{"formula": "gaseous IrH(PF3)", "case": "name: hydrido(trifluorophosphine)iridium", "xc": "binary-encounter-Bethe (BEB) theory on Hartree-Fock orbitals with an ωB97M-V threshold", "remark": "not checked against measurements; Hartree-Fock's electronic state may differ from DFT's", "σ_max (total electron-impact ionization) [Å²]": 12.1, "E(σ_max) for electron-impact ionization [eV]": 88}
{"formula": "gaseous HfCl3(O2CH)", "case": "name: trichloro(formato)hafnium", "xc": "binary-encounter-Bethe (BEB) theory on Hartree-Fock orbitals with an ωB97M-V threshold", "remark": "not checked against measurements; Hartree-Fock's electronic state may differ from DFT's", "σ_max (total electron-impact ionization) [Å²]": 16.1, "E(σ_max) for electron-impact ionization [eV]": 80}
{"formula": "gaseous RhF(CO)2", "case": "name: dicarbonylfluororhodium", "xc": "binary-encounter-Bethe (BEB) theory on Hartree-Fock orbitals with an ωB97M-V threshold", "remark": "not checked against measurements; Hartree-Fock's electronic state may differ from DFT's", "σ_max (total electron-impact ionization) [Å²]": 10.7, "E(σ_max) for electron-impact ionization [eV]": 100}
{"formula": "gaseous ZrF(OH)", "case": "name: fluoro(hydroxo)zirconium", "xc": "binary-encounter-Bethe (BEB) theory on Hartree-Fock orbitals with an ωB97M-V threshold", "remark": "not checked against measurements; its ionization threshold is unsure; Hartree-Fock's electronic state may differ from DFT's; a ground state's spin is unsure", "σ_max (total electron-impact ionization) [Å²]": 7.47, "E(σ_max) for electron-impact ionization [eV]": 81}
{"formula": "gaseous InMe2Br", "case": "name: bromodimethylindium", "xc": "binary-encounter-Bethe (BEB) theory on Hartree-Fock orbitals with an ωB97M-V threshold", "remark": "not checked against measurements", "σ_max (total electron-impact ionization) [Å²]": 14.0, "E(σ_max) for electron-impact ionization [eV]": 70}
{"formula": "gaseous GeCl3(dmp)", "case": "name: trichloro(3-dimethylaminopropyl)germane", "xc": "binary-encounter-Bethe (BEB) theory on Hartree-Fock orbitals with an ωB97M-V threshold", "remark": "not checked against measurements", "σ_max (total electron-impact ionization) [Å²]": 26.7, "E(σ_max) for electron-impact ionization [eV]": 74}
{"formula": "gaseous Ti(OEt)3", "case": "name: triethoxotitanium", "xc": "binary-encounter-Bethe (BEB) theory on Hartree-Fock orbitals with an ωB97M-V threshold", "remark": "not checked against measurements; Hartree-Fock's electronic state may differ from DFT's", "σ_max (total electron-impact ionization) [Å²]": 23.7, "E(σ_max) for electron-impact ionization [eV]": 83}
{"formula": "gaseous RuF(OH)", "case": "name: fluoro(hydroxo)ruthenium", "xc": "binary-encounter-Bethe (BEB) theory on Hartree-Fock orbitals with an ωB97M-V threshold", "remark": "not checked against measurements; Hartree-Fock's electronic state may differ from DFT's", "σ_max (total electron-impact ionization) [Å²]": 7.29, "E(σ_max) for electron-impact ionization [eV]": 98}